Simulation summary

## amorphous InGaO_x (In/Ga = 3/1), In atom (bonded to 5 O; 3.71 Å from the defect) at an O vacancy (charge 0; the missing O was bonded to 1 In and 2 Ga; nearest metals Ga at 2.0 Å, In at 2.0 Å, Ga at 2.7 Å, Ga at 3.2 Å and In at 3.5 Å)
LAK on r2SCAN geometries results
remark: such values missed their lab check, which had only other elements; a learned potential made the glass
quadrupole coupling constant C_Q of ¹¹⁵In: 299 MHz

## amorphous mixed oxide of indium, gallium and zinc in the atomic proportions 2:2:1, In atom (bonded to 6 O; 4.00 Å from the defect) at interstitial H (charge -1; as a hydroxyl; nearest metals Zn at 2.4 Å, In at 2.7 Å, In at 2.8 Å, Ga at 2.9 Å and In at 3.1 Å)
HSE06 on r2SCAN geometries results
remark: such values missed their lab check, which had only other elements; a learned potential made the glass; metals trap two of the electrons, and in HSE06 such forms are almost never as stable as charge +1
quadrupole coupling constant C_Q of ¹¹⁵In: -149 MHz

## amorphous In-Ga oxide (In:Ga = 2:1), In atom (bonded to 6 O; 3.61 Å from the defect) at interstitial H (charge +1; as a hydroxyl; nearest metals In at 2.4 Å, In at 2.6 Å, In at 2.7 Å, In at 2.7 Å and Ga at 2.9 Å)
HSE06 on r2SCAN geometries results
remark: such values missed their lab check, which had only other elements; a learned potential made the glass
quadrupole coupling constant C_Q of ¹¹⁵In: -174 MHz

## amorphous mixed oxide of indium, gallium and zinc in the atomic proportions 4:2:3, In atom (bonded to 5 O; 2.78 Å from the defect) at interstitial H (charge -1; as a hydroxyl; nearest metals In at 2.3 Å, In at 2.5 Å, Zn at 2.5 Å, In at 2.6 Å and In at 2.8 Å)
HSE06 on r2SCAN geometries results
remark: such values missed their lab check, which had only other elements; a learned potential made the glass; metals trap two of the electrons, and in HSE06 such forms are almost never as stable as charge +1
quadrupole coupling constant C_Q of ¹¹⁵In: 358 MHz